Task: estimate the DFT-r2SCAN result for the Co_Ni defect in InNiNb4C2 (P-6m2) (1 of 4 replaced).
Answer: density of states within about 0.4 eV of the Fermi energy 0.488 states/eV per atom

Q: What does HISS give for the neutral N_i defect in ScGe3 (Cmcm) (32-site supercell)?
A: The density of states within about 0.4 eV of the Fermi energy is 0.248 states/eV per atom.

Q: What does r²SCAN+SOC give for the As_P defect in Co2TaP2 (P-3m1) (1 of 12 replaced)?
A: The density of states within about 0.4 eV of the Fermi energy is 0.545 states/eV per atom.

Q: What does r²SCAN+D3(BJ) give for the N_O defect in lanthanum titanium trioxide (R-3c) (1 of 18 replaced)?
A: The density of states within about 0.4 eV of the Fermi energy is 0.426 states/eV per atom.

Q: What does DFT-r2SCAN give for Cr7Mo6 (R-3m)?
A: The density of states within about 0.4 eV of the Fermi energy is 1.052 states/eV per atom, the G_Hill is 76.53 GPa, the aggregate Young's modulus Y (VRH) is 209.9 GPa, the second-order elastic constant C11 is 387.5 GPa, the second-order elastic constant C12 is 244.8 GPa and the second-order elastic constant C13 is 189.1 GPa.

Task: estimate the DFT-PBEsol result for the C_O defect in Cu7SrO12 (Im-3) (1 of 24 replaced).
Answer: density of states within about 0.4 eV of the Fermi energy 0.592 states/eV per atom

Task: estimate the BEEF-vdW result for the Zn_In defect (6-fold site) in In2AgNi3 (P-6m2) (1 of 12 replaced).
Answer: density of states within about 0.4 eV of the Fermi energy 0.769 states/eV per atom

Task: estimate the rev-vdW-DF2 result for the Al_In defect (next to 4 N) in In4N3As (Cm) (1 of 16 replaced).
Answer: density of states within about 0.4 eV of the Fermi energy 0.096 states/eV per atom

Task: estimate the HISS result for the neutral V_Ir defect in In6IrSr (Pmma) (32-site supercell).
Answer: density of states within about 0.4 eV of the Fermi energy 0.304 states/eV per atom

Q: What does DFT (LDA) give for spinel Ti2MgO4?
A: The density of states within about 0.4 eV of the Fermi energy is 0.582 states/eV per atom.

Q: What does HISS give for the La_Hf defect in Zn3Hf3N (Fd-3m) (1 of 12 replaced)?
A: The density of states within about 0.4 eV of the Fermi energy is 0.450 states/eV per atom.

Q: What does r²SCAN+D3(BJ) give for Zr3S2Te4 (P3m1)?
A: The density of states within about 0.4 eV of the Fermi energy is 0.228 states/eV per atom.

Q: What does r²SCAN+rVV10 give for the Ge_Al defect in C11b AlCr2 (1 of 9 replaced)?
A: The density of states within about 0.4 eV of the Fermi energy is 0.710 states/eV per atom.

Q: What does BEEF-vdW give for the Al_Ni defect (next to 3 Cr and 9 Ni) in Ni5Cr (P-62m) (1 of 30 replaced)?
A: The density of states within about 0.4 eV of the Fermi energy is 1.555 states/eV per atom, the degree of spin polarisation around EF is 18.73 %, the total magnetic moment per cell is 15.05 μ_B and the maximum local spin moment is 1.781 μ_B.

Q: What does DFT-HSE06 give for the Hg_Al defect in Cu2Sb-type manganese aluminum germanide (P4/nmm) (1 of 8 replaced)?
A: The density of states within about 0.4 eV of the Fermi energy is 0.268 states/eV per atom, the degree of spin polarisation around EF is -8.66 %, the total magnetic moment per cell is 29.44 μ_B and the maximum local spin moment is 3.960 μ_B.

Q: What does r²SCAN+SOC give for HfTi4NbN6 (P3m1)?
A: The density of states within about 0.4 eV of the Fermi energy is 0.408 states/eV per atom.

Q: What does DFT-r2SCAN give for the neutral Ag_In defect in GaInAg2Sr (Imm2) (25-site supercell)?
A: The density of states within about 0.4 eV of the Fermi energy is 0.440 states/eV per atom.

Q: What does DFT-r2SCAN give for the As_Sn defect (8-fold site) in Sn3Sc4Y2O2 (I4/mmm) (1 of 9 replaced)?
A: The density of states within about 0.4 eV of the Fermi energy is 0.521 states/eV per atom.

Q: What does DFT-r2SCAN give for Ga2V5Si (I4/mcm)?
A: The density of states within about 0.4 eV of the Fermi energy is 0.555 states/eV per atom.

Q: What does DFT-HSE06 give for Mo4Cr3 (Cmmm)?
A: The density of states within about 0.4 eV of the Fermi energy is 0.586 states/eV per atom.

Task: estimate the DFT (LDA) result for the neutral V_Hf defect (site 2 of 3) in Hf5Sc3N8 (R-3m) (32-site supercell).
Answer: density of states within about 0.4 eV of the Fermi energy 0.204 states/eV per atom

Q: What does TM give for the Ti_Ta defect in ReTaSi (P31m) (1 of 9 replaced)?
A: The density of states within about 0.4 eV of the Fermi energy is 0.540 states/eV per atom.

Q: What does r²SCAN+SOC give for Cd substituting for Cu (site 3 of 3) in Ni6Cu5Al (Immm) (1 in 15)?
A: The density of states within about 0.4 eV of the Fermi energy is 0.960 states/eV per atom.

Task: estimate the r²SCAN+SOC result for InAuHf (P-6m2) (remark: doubtful).
Answer: density of states within about 0.4 eV of the Fermi energy 0.443 states/eV per atom

Task: estimate the DFT-PBEsol result for the neutral V_Am defect in americium (I4/mmm) (32-site supercell).
Answer: density of states within about 0.4 eV of the Fermi energy 2.015 states/eV per atom, degree of spin polarisation around EF 4.04 %, total magnetic moment per cell 6.793 μ_B and maximum local spin moment 6.078 μ_B

Task: estimate the HISS result for the neutral V_Ti defect in Rh2Ti2La (I4/mmm) (25-site supercell).
Answer: density of states within about 0.4 eV of the Fermi energy 0.724 states/eV per atom

Q: What does DFT-r2SCAN give for the neutral Zr_Hf defect in ZrHfGe2As2 (P4mm) (24-site supercell)?
A: The density of states within about 0.4 eV of the Fermi energy is 0.307 states/eV per atom.

Q: What does DFT-HSE06 give for the neutral V_Ge defect in SnLa5Ge2 (Fmmm) (32-site supercell)?
A: The density of states within about 0.4 eV of the Fermi energy is 0.952 states/eV per atom.

Task: estimate the vdW-DF-cx result for the Cd_Cu defect in GaCuPdY3Mg3 (P-6) (Cd doping level: 25%).
Answer: density of states within about 0.4 eV of the Fermi energy 0.716 states/eV per atom

Q: What does optB88-vdW give for D024 TiPt3 (P63/mmc)?
A: The density of states within about 0.4 eV of the Fermi energy is 0.614 states/eV per atom.

Task: estimate the vdW-DF-C09 result for the B_C defect in Sc2MgCSb (P2/m) (1 of 6 replaced).
Answer: density of states within about 0.4 eV of the Fermi energy 0.411 states/eV per atom

Q: What does r²SCAN+D3(BJ) give for the neutral Cu_Rh defect in Cu2RhMg (P4/mmm) (32-site supercell)?
A: The density of states within about 0.4 eV of the Fermi energy is 0.394 states/eV per atom.